{"formula": "actinium tungsten nitride (Ac₂WN₄)", "sg": "C2/m, No. 12", "xc": "r2SCAN meta-GGA", "electron band mass [m_e]": 0.47}
{"formula": "radium yttrium nickel oxide (RaY₂NiO₅)", "sg": "Immm, No. 71", "xc": "r²SCAN+U", "electron band mass [m_e]": 0.78}
{"formula": "zinc indium chromium sulfide (ZnInCrS₄)", "sg": "Imma, No. 74", "xc": "r2SCAN meta-GGA", "electron band mass [m_e]": 0.92}
{"formula": "lead iron iodide (PbFe₂I₈)", "sg": "C2/m, No. 12", "xc": "r²SCAN+U+rVV10", "electron band mass [m_e]": 8.50}
{"formula": "ErYCu₂O₂S₂", "sg": "P4mm, No. 99", "xc": "r2SCAN meta-GGA", "electron band mass [m_e]": 0.37}
{"formula": "CdSn2O2Br2", "sg": "C2/m", "xc": "r²SCAN+rVV10", "electron band mass [m_e]": 0.47}
{"formula": "potassium cobalt sulfide (KCoS₂)", "sg": "P3̄m1, No. 164", "xc": "r2SCAN meta-GGA", "electron band mass [m_e]": 0.76}
{"formula": "Ga₂SeS₂", "sg": "Imm2, No. 44", "xc": "r2SCAN meta-GGA", "electron band mass [m_e]": 0.25}
{"formula": "thallium palladium fluoride (Tl₂PdF₈)", "sg": "C2/m, No. 12", "xc": "r2SCAN meta-GGA", "electron band mass [m_e]": 0.51}
{"formula": "magnesium chromium vanadium oxide (Mg₂CrV₃O₁₁)", "sg": "P1̄, No. 2", "xc": "r²SCAN+U", "electron band mass [m_e]": 6.60}
{"formula": "zinc nickel iridium oxide (ZnNi₂IrO₆)", "sg": "R3, No. 146", "xc": "r²SCAN+U", "electron band mass [m_e]": 1.20}
{"formula": "potassium scandium neptunium sulfide (K₃Sc₃NpS₈)", "sg": "R3̄m, No. 166", "xc": "r²SCAN+rVV10", "electron band mass [m_e]": 3.60}
{"formula": "sodium iron oxide (Na₄FeO₄)", "sg": "P1̄, No. 2", "xc": "r2SCAN meta-GGA", "electron band mass [m_e]": 9.30}
{"formula": "copper titanium oxide (CuTi₂O₅)", "sg": "C2/c, No. 15", "xc": "r2SCAN meta-GGA", "electron band mass [m_e]": 7.00}
{"formula": "scandium indium sulfide (ScInS₃)", "sg": "P2₁/m, No. 11", "xc": "r²SCAN+rVV10", "electron band mass [m_e]": 1.10}
{"formula": "sodium gallium tin fluoride (NaGaSn₂F₈)", "sg": "P1̄, No. 2", "xc": "r2SCAN meta-GGA", "electron band mass [m_e]": 0.98}
{"formula": "C₁₃H₃BBr₆F₂N₂S", "sg": "P1̄, No. 2", "xc": "r²SCAN+rVV10", "electron band mass [m_e]": 19.00}
{"formula": "Mg2HfZrN4", "sg": "P2/m", "xc": "r2SCAN meta-GGA", "electron band mass [m_e]": 0.39}
{"formula": "Ba3InAs3", "sg": "Cmce", "xc": "r²SCAN+rVV10", "electron band mass [m_e]": 0.59}
{"formula": "Na2CuGaF7", "sg": "C2/c", "xc": "r2SCAN meta-GGA", "electron band mass [m_e]": 18.00}
{"formula": "C₁₇H₁₇BrO₅", "sg": "P2₁, No. 4", "xc": "r²SCAN+rVV10", "electron band mass [m_e]": 7.00}
{"formula": "NaTl2AlBr6", "sg": "P-3m1", "xc": "r²SCAN+rVV10", "electron band mass [m_e]": 0.66}
{"formula": "lithium zinc tungsten oxide (Li₂ZnW₂O₈)", "sg": "P1̄, No. 2", "xc": "r2SCAN meta-GGA", "electron band mass [m_e]": 2.40}
{"formula": "Ca(AsF₆)(BF₄)", "sg": "Pnma, No. 62", "xc": "r2SCAN meta-GGA", "electron band mass [m_e]": 1.30}
{"formula": "CaMnOS", "sg": "P6₃mc, No. 186", "xc": "r2SCAN meta-GGA", "electron band mass [m_e]": 2.40}
{"formula": "Na₂ZnB₆O₁₁", "sg": "C2/c, No. 15", "xc": "r2SCAN meta-GGA", "electron band mass [m_e]": 0.63}
{"formula": "Co₂HTeO₆", "sg": "P1, No. 1", "xc": "r²SCAN+U", "electron band mass [m_e]": 8.10}
{"formula": "aluminum telluride (Al₂Te₅)", "sg": "Cmc2₁, No. 36", "xc": "r²SCAN+rVV10", "electron band mass [m_e]": 0.41}
{"formula": "cesium rubidium iodide (CsRb₂I₃)", "sg": "P3̄m1, No. 164", "xc": "r²SCAN+rVV10", "electron band mass [m_e]": 0.35}
{"formula": "RbEuMnO3", "sg": "Cmcm", "xc": "r²SCAN+U", "electron band mass [m_e]": 13.00}
{"formula": "tantalum molybdenum oxide (TaMo₂O₈)", "sg": "Cm, No. 8", "xc": "r²SCAN+U", "electron band mass [m_e]": 1.50}
{"formula": "C₆H₁₂N₂O₂S", "sg": "P1̄, No. 2", "xc": "r²SCAN+rVV10", "electron band mass [m_e]": 1.90}